{"formula": "orthorhombic PbF2", "case": "(010) surface plane, 7.7 Å film", "xc": "r2SCAN", "electron affinity [eV]": 1.89}
{"formula": "SrLaGaO4", "sg": "I4mm", "case": "(100) surface plane, 5.8 Å film", "xc": "PBE", "electron affinity [eV]": 1.80}
{"formula": "Cd2SnO4", "sg": "Pbam", "case": "(010) surface, 5.0 Å film", "xc": "PBEsol", "electron affinity [eV]": 4.77}
{"formula": "Si3CGe2", "sg": "I-4m2", "case": "(100) surface plane, 7.3 Å film, hydrogen-capped", "xc": "PBEsol", "electron affinity [eV]": 3.71}
{"formula": "GaAlPAs", "sg": "P3m1", "case": "(11-20) surface plane, 5.9 Å film", "xc": "PBEsol", "electron affinity [eV]": 4.57}
{"formula": "hexagonal diamond Sn", "sg": "P63/mmc", "case": "(0001) surface, 7.6 Å film, hydrogen-capped", "xc": "rSCAN", "electron affinity [eV]": 4.36}
{"formula": "Li3PS4", "sg": "I-42m", "case": "(100) surface plane, 11.2 Å film", "xc": "HSE06@PBE", "electron affinity [eV]": 3.23}
{"formula": "HP3-SiS2", "case": "(110) surface plane, 8.0 Å film", "xc": "PBE", "electron affinity [eV]": 4.40}